Computed values

[PET-OMAD-S (machine-learned potential)] Hf2GaSb3 (space group P-4m2, tetragonal): formation enthalpy = -0.51 eV per atom
[SCAN+rVV10] BClBrI (space group P2_1/m, monoclinic): formation enthalpy = -0.74 eV per atom
[r2SCAN+D4] Sr2P2O7 (space group C2/m): formation enthalpy = -2.99 eV per atom
[SCAN] Sc2HfAu2 (space group P-3m1): formation enthalpy = -0.69 eV per atom
[MS2] CaMgSe2 (space group R3m, rhombohedral): formation enthalpy = -1.65 eV per atom
[TPSS] Hf2S3Te (space group P3m1, trigonal) (remark: doubtful: it includes the strain energy of another functional's geometry): formation enthalpy = -1.40 eV per atom
[r2SCAN+D3(BJ)] CsZnSbCl6 (space group P312, trigonal): formation enthalpy = -1.45 eV per atom
[r2SCAN meta-GGA] Hf3ZrSe8 (space group P-3m1, trigonal) (remark: doubtful: it includes the strain energy of another functional's geometry): formation enthalpy = -1.55 eV per atom
[r2SCAN meta-GGA] AuGaSe2O8 (space group C2/m, monoclinic): formation enthalpy = -0.78 eV per atom
[MACE-MPA-0 (machine-learned potential)] MgSc2Ni (space group P4/mmm, tetragonal): formation enthalpy = -0.28 eV per atom
[r2SCAN meta-GGA] B2Ga2Al3Sb7 (space group R3m, rhombohedral): formation enthalpy = 0.06 eV per atom
[r2SCAN+rVV10] SnPb3S3Se (space group Pmmm) (remark: doubtful: it includes the strain energy of another functional's geometry): formation enthalpy = -0.64 eV per atom